ordered Ga1.5Al0.5O3 (Cm, No. 8) by DFT (PBEsol) (remark: doubtful) → hole effective mass (harmonic mean over directions) 3.193 m₀
ferroelectric orthorhombic HfO2, uniaxial strain ε = -1% along [100] by PET-OMAD-S (machine-learned potential) → strain energy per atom 1.137 meV/atom, applied uniaxial stress (σ > 0 for tension) -3.395 GPa
Ag2AlCo2P (P3m1, No. 156) by SevenNet-l3i5 (machine-learned potential) → elastic modulus C44 27.27 GPa
cubic GeTe by rev-vdW-DF2 → E_form -0.09 eV/atom [measured: GeTe (R3m): formation enthalpy -7.8 kcal/mol (298 K)]